Computed values

Within optB86b-vdW, ordered W₀.₅Mo₀.₅Se₃ (#38) is found to have a density of states N(E) averaged over approximately E_F ± 0.2 eV of 0.518 states/eV per atom.

Within optB86b-vdW, NbWS₃Se (#156) is found to have a density of states N(E) averaged over approximately E_F ± 0.2 eV of 0.450 states/eV per atom.

Within GGA-PBEsol, HfNi2 (I4/mmm) is found to have a density of states N(E) averaged over approximately E_F ± 0.2 eV of 0.778 states/eV per atom and a ⟨v_F⟩ of 3.305 10⁵ m/s.

tungsten niobium carbide (WNb₂C₃) (#164) (+1% isotropic strain within the (0001) plane) was studied in GGA-PBEsol, where its density of states N(E) averaged over approximately E_F ± 0.2 eV equals 0.410 states/eV per atom.

Within DFT-LDA, intermetallic ReRu (#156) is found to have a density of states N(E) averaged over approximately E_F ± 0.2 eV of 0.755 states/eV per atom.

iridium nickel silicide (IrNi₂Si₆) (#139) was studied in r2SCAN+rVV10, where its density of states N(E) averaged over approximately E_F ± 0.2 eV equals 0.150 states/eV per atom.

Within r²SCAN, titanium silicide (TiSi) (#65) (uniaxial strain ε = -3.6% along [001]) is found to have a density of states N(E) averaged over approximately E_F ± 0.2 eV of 0.547 states/eV per atom and a ⟨v_F⟩ of 4.764 10⁵ m/s.

lead bismuth tantalum oxide (Pb₂BiTaO₆) (#123) was studied in LAK, where its density of states N(E) averaged over approximately E_F ± 0.2 eV equals 0.146 states/eV per atom.

ordered CoNiGe₀.₅Si₁.₅ (#6) was studied in r²SCAN, where its density of states N(E) averaged over approximately E_F ± 0.2 eV equals 0.311 states/eV per atom.

intermetallic SrHf₅ (#10) (uniaxial strain ε = +1.5% along [010]) was studied in DFT-LDA, where its density of states N(E) averaged over approximately E_F ± 0.2 eV equals 1.261 states/eV per atom.

silver indium tin antimonide (Ag₃In₃SnSb) (#25) (uniaxial strain ε = -2.4% along [010]) was studied in r²SCAN, where its density of states N(E) averaged over approximately E_F ± 0.2 eV equals 0.348 states/eV per atom.

PrNi₂B₂C (#139) (+2.4% isotropic strain within the (110) plane) was studied in GGA-PBEsol (remark: doubtful: the cells may be in different spin or electronic states, so their differences needn't come from the stated change), where its density of states N(E) averaged over approximately E_F ± 0.2 eV equals 1.573 states/eV per atom, its spin polarization ratio near the Fermi energy equals 70.06 %, its largest on-site spin moment equals 1.746 μB and its elastic strain energy equals 11.29 meV per atom.

Co7Pd3 (P3m1) (+1% uniaxial strain along [1-100]) was studied in GGA-PBEsol, where its density of states N(E) averaged over approximately E_F ± 0.2 eV equals 0.934 states/eV per atom, its spin polarization ratio near the Fermi energy equals -67.56 % and its largest on-site spin moment equals 1.892 μB.

perovskite-type YRh₃B (+3% isotropic strain within the (110) plane) was studied in GGA-PBEsol, where its density of states N(E) averaged over approximately E_F ± 0.2 eV equals 0.707 states/eV per atom, its elastic strain energy equals 25.96 meV per atom and its half-trace of the in-plane stress tensor (compression negative) equals 9.416 GPa.

Within GGA-PBEsol, rock-salt LaSe is found to have a density of states N(E) averaged over approximately E_F ± 0.2 eV of 0.577 states/eV per atom, a ⟨v_F⟩ of 7.115 10⁵ m/s, a polarization-averaged intraband plasma energy of 5.621 eV and a mean ρ_0 × λ over crystal directions of 11.66 10⁻¹⁶ Ω m².

TmCu2In (Fm-3m) was studied in GGA-PBEsol, where its density of states N(E) averaged over approximately E_F ± 0.2 eV equals 2.474 states/eV per atom, its ⟨v_F⟩ equals 1.215 10⁵ m/s, its spin polarization ratio near the Fermi energy equals -81.12 % and its largest on-site spin moment equals 1.422 μB.

Within DFT-LDA, In3GaSbBi3 (Pmm2) (+1% uniaxial strain along [100]) is found to have a density of states N(E) averaged over approximately E_F ± 0.2 eV of 0.313 states/eV per atom.

intermetallic NbAg (#187) was studied in r²SCAN, where its density of states N(E) averaged over approximately E_F ± 0.2 eV equals 0.771 states/eV per atom and its ⟨v_F⟩ equals 5.805 10⁵ m/s.

Within GGA-PBEsol, intermetallic Fe₃CoNi₂ (#12) is found to have a density of states N(E) averaged over approximately E_F ± 0.2 eV of 0.907 states/eV per atom, a spin polarization ratio near the Fermi energy of -55.68 % and a largest on-site spin moment of 2.606 μB.

CoCrGe2 (P21) (-1% uniaxial strain along [001]) was studied in GGA-PBE, where its density of states N(E) averaged over approximately E_F ± 0.2 eV equals 0.723 states/eV per atom, its spin polarization ratio near the Fermi energy equals -15.99 %, its largest on-site spin moment equals 0.858 μB, its elastic strain energy equals 0.772 meV per atom and its applied uniaxial stress (σ > 0 for tension) equals -1.775 GPa.

Within GGA-PBE, ordered Ba₀.₅Ca₀.₅MnO₃ (#123) (+1.5% isotropic strain within the (001) plane) (remark: not the ground state; doubtful) is found to have a density of states N(E) averaged over approximately E_F ± 0.2 eV of 0.303 states/eV per atom and a spin polarization ratio near the Fermi energy of 93.18 %.

Within WC, intermetallic Fe₆PtNi (#123) is found to have a density of states N(E) averaged over approximately E_F ± 0.2 eV of 1.023 states/eV per atom, a spin polarization ratio near the Fermi energy of -50.29 % and a largest on-site spin moment of 2.703 μB.

hafnium carbide (Hf₂C) (#166) was studied in DFT-LDA, where its density of states N(E) averaged over approximately E_F ± 0.2 eV equals 0.522 states/eV per atom and its ⟨v_F⟩ equals 3.941 10⁵ m/s.

Within SCAN, manganese telluride (MnTe) (#225) (remark: not the ground state) is found to have a density of states N(E) averaged over approximately E_F ± 0.2 eV of 0.314 states/eV per atom, a ⟨v_F⟩ of 6.141 10⁵ m/s, a spin polarization ratio near the Fermi energy of 40.04 % and a largest on-site spin moment of 4.382 μB. Experiment gives MnTe (NiAs type, P63/mmc) an ordered moment of 5 μB (for Mn).